First-principles data

When substitutional Cl in elemental silicon (charge 0, spin 1/2, about C1 symmetry, nucleus: Si with 3 Si at 2.31 Å, 4.35 Å from the atom with the most spin) is calculated with PBEsol on HSE06 geometries (remark: may be spin-contaminated; rough, as it's sensitive to the k-mesh; the isotropic part lacks core polarization), the isotropic hyperfine constant a(²⁹Si) is -2.43 MHz and the silicon-29 dipolar hyperfine coupling constant (A∥ − A_iso)/2 is 2.52 MHz.

When the reaction Si-CH3 + HBr → Si-Br + CH4 of one molecule with one Si-CH3 bond in a-SiC:H (42 at.% H, Si40C44H60) (at one 1.87 Å bond picked for a low transition state, with the attacked Si bonded to 1 H and 3 C, and the leaving C to 3 H and 1 Si at angles of 107°, 112° and 114° to the bond) is calculated with r2SCAN+rVV10 (remark: this method missed its lab check on reaction energies; the glass is a bond-switching model), the final-state energy relative to the free reactant molecule and pristine glass (by-product in the gas phase, negative if exoergic) is -1.24 eV.

We ran r2SCAN ΔSCF on r2SCAN+rVV10 geometries on a surface N atom (bonded to 3 Ga, and to C of the adsorbate; level with the adsorbate-free surface's top heavy atom; one of 2 alike) beside intact adsorbed hexafluorobutadiene on bare GaN(10-10) (coverage 1.01 per nm²) (remark: its lab check passed, but had no case like this) and found that its binding energy E_b of the nitrogen 1s level with respect to the vacuum level of the surface without adsorbates (calibrated to one measured line) is 402.59 eV, its nitrogen 1s core-electron binding energy shift (ΔCEBE) from the same level in the substrate is 0.80 eV, its initial-state component of the N 1s binding energy shift with respect to the substrate line is 0.16 eV and its N 1s final-state shift vs. the substrate line is 0.64 eV.

When the reaction Ru(acac)2(CO)2* → Ru(acac)(CO)2* + acac* on Ru(10-15) precovered with 10.6 B per nm² (1.69 nm² cell, acac: acetylacetonate) is calculated with rev-vdW-DF2 (remark: this method missed its lab check on clean surfaces' barriers; the surface itself rearranges; the barrier may be too high, as the path starts above the reactants' lowest state; the search may have missed a lower arrangement of the layer; DFT didn't follow the whole path), the activation energy from the adsorbed reactant is 0.62 eV.

We ran DD-PBE0 on HSE06 geometries on Mn on the La site in A-lanthanum sesquioxide (charge +1, spin 3/2, about Cs symmetry, nucleus: La with 7 O at 2.35 to 2.71 Å, 4.02 Å from the atom with the most spin, mean of 2 alike) (remark: this charge is never the stable one) and found that its Voronoi atomic spin population ρ is 0.005 electrons.

When an ordered monolayer of the phosphonic acid C12H11O3P (R-PO(OH)2 → RPO3H* + H*, R = biphenyl-4-yl, H* on a surface anion) on clean rutile TiO2(110) (5.23 molecules per nm², 2 per cell) is calculated with r2SCAN+rVV10 on rev-vdW-DF2 geometries (remark: this kind of calculation missed its lab check; sensitive to the slab's thickness; such changes were mostly too negative; not every molecule is bonded to the surface; protons moved, so the layer isn't quite the equation's product), the coating-induced work function change Δφ from the vacuum level shift under flat-band conditions is -1.80 eV.

When Cd on Si's site in alpha-quartz SiO2 (space group P3221) (charge +1, spin 3/2, about C1 symmetry, nucleus: Cd with 5 O at 2.02 to 2.49 Å, part of the defect, 3.08 Å from the atom with the most spin) is calculated with DFT-HSE06 (remark: a lower, rearranged state exists), the Voronoi atomic spin population ρ is 0.002 electrons, the site-projected net spin of s character (PAW sphere) is -0.006 electrons, the site-projected net spin of p character (PAW sphere) is -0.007 electrons, the integrated d spin density inside the atomic PAW sphere is 0.011 electrons and the atomic f spin population ρ_f (PAW sphere) is 0.001 electrons.

We ran HSE06 on r2SCAN geometries on an O atom (bonded to 2 Ga and 2 Zn at 1.90 to 2.15 Å) in amorphous 2:3:1 indium-gallium-zinc oxide (defect-free, quenched sample 8) (remark: such values missed their lab check; a learned potential made the glass; the sign means little, as η is near 1) and found that its ¹⁷O quadrupolar coupling constant C_Q is -2.65 MHz.

We ran PW6B95-D3(BJ)//ωB97X-D3(BJ) on the reactant complex of the gas-phase abstraction Ru(cymene)(tmm) + CH3 → Ru(cyclo[C(CH(CH3)2)CHCHC(CH2)CHCH])(tmm) + CH4 (doublet; cymene: p-cymene, tmm: trimethylenemethane) (remark: not checked against measurements) and found that its ΔH_298 with respect to the isolated reactants is -5.6 kJ/mol.

When a free-standing (101) slab, 3.09 nm thick, of Os2Al3 (space group I4/mmm) (51 atomic layers, both faces Al-terminated and cut 0.59 Å above the next Al layer) is calculated with DFT-r2SCAN (remark: magnetic here, unlike the bulk, perhaps spuriously; functionals differ widely on its moments), the density of states at the Fermi level is 0.259 states/(eV atom).

When the aqueous cleavage of the Si-O bond of Si(CH=CH2)(CH3)2-OSiH3 (a cluster model of a silylated oxide or low-k film) by acid hydrolysis with H3O⁺ (3 further explicit waters, etchant at 1 mol/L, direct path with no adduct) is calculated with PBE0-D3(BJ)/SMD//B3LYP-D4 (remark: this method missed its lab check; probably too high, as the hydronium must stay beside the bond), the Gibbs free energy barrier at 25 °C (largest rise from the reactants or any preceding minimum) is 95.0 kJ/mol and the log10(k_Eyring/s⁻¹) per bond at 25 °C with 1 mol/L etchant is -3.9.

When the etch step (*NH)2(*O)SiF + H2O(g) → (*NH)2SiF(OH) + *OH (H2O breaking the Si-O back bond) on amorphous Si2N2O with 1.7 × 10¹⁴ NH2/cm², 3.4 × 10¹⁴ OH/cm² and 3.4 × 10¹⁴ NH/cm² (at the Si that starts bonded to F at 1.59, O at 1.64, N at 1.69 and N at 1.71 Å, whose 1.64 Å bond breaks, 1.18 nm² cell) is calculated with RPBE//r2SCAN+rVV10 (remark: not checked against measurements; its edge-sharing tetrahedra may be unusually reactive; one patch of a glass that a learned potential made; one site of one small amorphous model; the surface is metastable, as it has a lower form), the product energy relative to the separated reactants is -0.16 eV.